We ran LDA on In6AlSb7 (space group I-4m2) and found that its formation enthalpy is -0.1 eV/atom.
We ran MACE-MPA-0 (machine-learned potential) on Hf2 O6 Sn1 Sr1 (space group P4/mmm) and found that its formation enthalpy is -3.1 eV/atom.
We ran r2SCAN on Cu4 Mg2 S3 Se3 (space group P3m1) and found that its formation enthalpy is -0.6 eV/atom.
When N2 Nb1 Zr1 (space group I41/amd) is calculated with WC, the formation enthalpy is -1.6 eV/atom.
When S5 Se3 Sn4 (space group Pm) (ordered Pm structure with 50% unlike-atom pairs) is calculated with r2SCAN+D3(BJ), the formation enthalpy is -0.5 eV/atom.
When InGaPAs (space group R3m) is calculated with SCAN (remark: doubtful: it includes the strain energy of another functional's geometry), the formation enthalpy is -0.4 eV/atom.
When Hf1 Ni1 Ru1 Si2 (space group I-4m2) is calculated with RPBE (remark: doubtful: it includes the strain energy of another functional's geometry), the formation enthalpy is -0.7 eV/atom.
We ran PW91 on Cd2 Si2 Sr1 (space group P-3m1) and found that its formation enthalpy is -0.1 eV/atom.